Calculated properties

hydroxylated m-HfO2(001) slab with 7.6 bridge-bonded OH per nm² of surface, C atom (in C5HF6O2; bonded to O and 2 C; one of 2 alike) of reacted hexafluoroacetylacetone (enol) (split into C5HF6O2 (on Hf) and H (on O)), coverage 0.95 × 10¹⁴ cm⁻² | PBEsol ΔSCF on r2SCAN+rVV10 geometries (remark: not checked against measurements; other products may be lower; less sure, as electrons probably drifted into a level that the hole pulls down) | core-level C 1s binding-energy shift (relative to C bonded to O and 2 C in gaseous Hhfac, a mean over 2 such atoms): -1.89 eV
CHN(CH)CH2CHN adsorbate on the Co/Si-terminated CoSi2(110) facet | optB88-vdW//rev-vdW-DF2 (remark: the same calculation in rev-vdW-DF2 missed its lab check) | ΔE_form with CH4, NH3 and H2 gases as the energy reference: 4.99 eV
acetylacetone (enol) adsorbed on Pt(111), with a quarter layer of O in fcc hollows (2×2), non-dissociative adsorption, θ = 0.94 nm⁻² | r2SCAN+rVV10 (remark: a bond of the surface opens) | net Bader charge of the adsorbate: 0.58 e | ΔΦ: -0.78 eV
Gd in place of Hf at the 180° domain wall on (110) in polar orthorhombic (Pca21) HfO2, with the tetragonal pattern reversed and the polar layers in register, charge -1, defect at (0, 0, 0) of the non-polar parent's cell, one defect per 73 Å² of wall, wall moving with oxygen crossing the cation plane | HSE06 on r2SCAN+rVV10 geometries (remark: not checked against measurements; depends on the cell's width) | energy barrier for moving the defect-free domain wall over the same wall area: 0.308 eV
Cu(111) (clean surface), Cl atom (bonded to 3 Cu of the surface; one of 3 alike) of reacted BiCl3 (split into Bi (on Cu) and 3 × Cl (on Cu)), coverage 1.14 × 10¹⁴ cm⁻² | RPBE ΔSCF on r2SCAN+rVV10 geometries (remark: its lab check passed, but had no case like this; other products may be lower) | Cl 2p3/2 core-level binding energy (CLBE, Fermi-level reference, aligned to one measured peak): 198.39 eV
fluorinated monoclinic ZrO2(-111), with 18.0 F per nm², reaction Zr* + 4 F* + 4 SiCl4(g) → Zr vacancy + ZrCl4(g) + 4 SiFCl3(g) at a top Zr atom (originally bonded to 6 F; already out on the surface, 6.4 Å from its lattice site), in a rebuilt form of the surface, 1.33 nm² cell | RPBE//r2SCAN+rVV10 (remark: r2SCAN+rVV10 missed its lab check on which materials etch; the surface has many rebuilt forms, and lower ones may exist; the surface is metastable, as it has a lower form) | total reaction energy per atom removed: 0.02 eV
orthorhombic disilicon dinitride oxide (Cmc21, orthorhombic), B–O defect pair (B_{Si}–O_{N}), charge +1, spin 1/2, about C1 symmetry, nucleus: O with 1 B at 1.35 Å and 1 Si at 1.66 Å, 2.47 Å from the atom with the most spin | PBEsol on HSE06 geometries | ¹⁷O isotropic hyperfine coupling constant: -5.42 MHz | anisotropic ¹⁷O hyperfine coupling constant b (A∥ = a + 2b): -5.17 MHz | quadrupolar coupling constant χ of oxygen-17: -5.65 MHz | site spin magnetisation (Voronoi-cell integration): 0.031 electrons
aqueous first transition state for cleaving the Si-O bond of Si(OSiH3)(OH)2-OSiH3 (a SiO2 cluster) by acid hydrolysis involving H3O⁺, 1 further explicit water, etchant at 1 mol/L, associative path; at this point: Si-O forms and H transfer | B3LYP-D4/C-PCM | r(Si–O_leaving): 1.764 angstrom | absolute value of the imaginary frequency: 380 cm-1 | interatomic distance r(Si-O) for the developing bond: 2.146 angstrom | angle between the forming bond and the leaving-group bond: 178 degrees
the aqueous cleavage of the Si-Si bond of SiH(OSiH3)2-SiH3 (a cluster model of silicon's native oxide) by HF with H3O⁺, 3 further explicit waters, etchant at 1 mol/L, its parts already together, an alternative to the lowest path found, direct path with no adduct | PBE0-D3(BJ)/SMD//B3LYP-D4 (remark: this method missed its lab check) | effective activation Gibbs energy at 25 °C (maximum rise above the lowest preceding minimum, reactants included): 134.7 kJ mol⁻¹
amorphous indium-zinc oxide (5:1 In:Zn), O atom (bonded to 3 In and 1 Zn; 3.07 Å from the defect) at an O vacancy holding two H (charge 0; as two H on metals; the missing O was bonded to 3 In; nearest metals In at 1.8 Å, In at 2.3 Å, In at 2.4 Å, In at 3.1 Å and In at 3.3 Å) | LAK on r2SCAN geometries (remark: such values missed their lab check; a learned potential made the glass) | NQCC C_Q for ¹⁷O: 1.39 MHz
tetragonal Ru2Al3 (I4/mmm, tetragonal), V_Ru–P complex, 4 Ru and 5 Al around P, one Al hop giving V_Al + Al_Ru, vacancy E_f included, P uptake from PH3 with H2 evolution, removed Ru relative to its elemental phase | PBEsol on rescaled r2SCAN geometries (remark: not checked against measurements) | E_sol (no ZPE): 0.35 eV | solution energy including r2SCAN zero-point energy: 0.17 eV
a 5-atom Mg cluster on α-cristobalite SiO2(101) with 2.4 OSiMe3 and 2.4 OH per nm², lowest form found, unreacted with the surface | rev-vdW-DF2 (remark: the same calculation in r2SCAN+rVV10 missed its lab check; an atom lies within the surface; may include a change of the surface itself; includes the cost of raising sunken adatoms to the surface; rests on an intact structure that is metastable against reacting with the surface) | per-atom dissociation energy of the supported cluster into isolated adatoms: 0.22 eV